Simulation summary

Within r²SCAN+U, SrCuFe2O5 (space group Cmcm) is found to have a highest magnetic moment on any atom of 3.86 μ_B, a volume magnetization μ$_{0M}$ of 0.00 T and an E(lowest non-FM order) − E(FM) of -93 meV per magnetic atom.
Li$_{2}$BaAg (space group No. 129) was studied in DFT (r2SCAN), where its computed bandgap equals 0.00 eV.